DFT results

gallium(II) selenide, atomically thin sheet / HSE06 / CBM depth below vacuum: 3.47 eV
InPd4Sc2Y (No. 166), substitutional Hf impurity at the Y site (Hf_Y), 1 out of 4 / PBEsol / ΔE_sub: 0.06 eV
BK3P2 (No. 15), substitutional Se impurity at the P site (Se_P), 1 out of 8 / HSE06 / unit-cell parameter a: 9.402 Å / b: 9.040 Å / c lattice constant: 8.949 Å / average distance from the dopant atom to the nearest neighboring atom: 1.962 Å / relative change in volume per atom: 0.773 %
AgMg2Ni (No. 123), (110)-oriented surface, 10.8-Å-thick slab / r²SCAN / workfunction: 3.99 eV